Simulation summary

[RPBE] Cr at the Σ5 (001) twist grain boundary in fcc Rh, one solute atom per 0.72 nm² (remark: the same calculation in r2SCAN missed its lab check): E_seg,min (from a bulk Rh substitutional site, negative if bound) = -0.09 eV
[DFT-r2SCAN] Ta at the coincidence interface of Rh(111) with Ta-terminated WC-type TaN(0001), on the most open Rh position, 1 solute per 1.00 nm², 16:13 surface-cell ratio, 13.9° in-plane rotation, TaN under 1.5% and 1.5% strain (remark: not checked against measurements; an idealized interface, with no sites tried inside the TaN): segregation energy relative to a substitutional site in bulk Rh (negative = favorable segregation) = 1.39 eV
[DFT-r2SCAN] Ta at the Rh(111)/TiN(111) coincidence interface with N-terminated TiN, one solute per 1.00 nm² of interface, lattice-matched at 16:13 surface cells with a 13.9° twist, mismatch strain of -0.4% and -0.4% taken up by TiN (remark: not checked against measurements; an idealized interface, with no sites tried inside the TiN): E_seg,min (from a bulk Rh substitutional site, negative if bound) = -0.96 eV
[r2SCAN+rVV10] Mn-doped Rh(111)/bilayer graphene coincidence interface, Rh-site substitution (most open site), one solute atom every 0.81 nm², 13:16 lattice match of surface cells, rotated 13.9°, graphene under -1.6% and -1.6% strain (remark: not checked against measurements; an idealized interface, with no sites tried inside the graphene): segregation energy relative to a substitutional site in bulk Rh (negative = favorable segregation) = -0.25 eV
[DFT-r2SCAN] Cu segregated to the coincidence interface between Rh(111) and N-terminated wurtzite AlN(000-1), one solute per 0.75 nm² of interface, lattice-matched at 4:3 surface cells with a 30° twist, mismatch strain of -0.1% and -0.1% taken up by AlN (remark: not checked against measurements; an idealized interface, with no sites tried inside the AlN): E_seg,min (from a bulk Rh substitutional site, negative if bound) = -0.51 eV
[DFT-r2SCAN] Ge at the Rh(111)/α-Al2O3(0001) coincidence interface with Al-terminated α-Al2O3, solute at an Rh site, 3.2 Å from the interface plane, 0.75 nm² of interface per solute atom, matching 3:1 surface unit cells, rotated 30°, Al2O3 at -2.2% and -2.2% strain (remark: not checked against measurements; an idealized interface, with no sites tried inside the Al2O3; the cell's two interfaces act on each other across the thin layer; the host has moments that may be an artifact): segregation energy relative to a substitutional site in bulk Rh (negative = favorable segregation) = -0.33 eV
[RPBE] Ag at the coincidence interface of Rh(111) with β-Si3N4(0001), one solute atom per 1.56 nm², matched at 25:3 surface cells, rotated by 30°, Si3N4 strained by 2% and 2% (remark: not checked against measurements; an idealized interface, with no sites tried inside the Si3N4): E_seg,min (from a bulk Rh substitutional site, negative if bound) = -0.92 eV